## tetragonal tungsten trioxide (P4/nmm), [001] axis strained uniaxially by +2.25%
PBEsol results
average transverse strain: -0.378 %

## matlockite-type BaFBr, [110] axis strained uniaxially by +1.2%
PBEsol results
average transverse strain: -0.376 %

## NaLaMn2O6 (P4/mmm), [110] axis strained uniaxially by +1.6%
PBEsol results
remark: not the ground state
average transverse strain: -0.416 %

## InNO4 (P3221), -1% uniaxial strain along [11-20]
PBE results
average transverse strain: 0.245 %

## Sb4TeSe (P-3m1), [0001] axis strained uniaxially by +0.75%
PBEsol results
average transverse strain: -0.245 %

## SrHfNi2Sb2 (R3m), [1-100] axis strained uniaxially by +2%
PBEsol results
average transverse strain: -0.668 %

## lanthanum lutetium oxide (P3m1), [11-20] axis strained uniaxially by -0.75%
PBEsol results
average transverse strain: 0.383 %

## δ2-molybdenum mononitride, [0001] axis strained uniaxially by -3%
PBE results
average transverse strain: 0.925 %